Cd2STe [P3m1], (11-20) surface, 6.5 Å film; GGA-PBEsol; ionisation energy 5.64 eV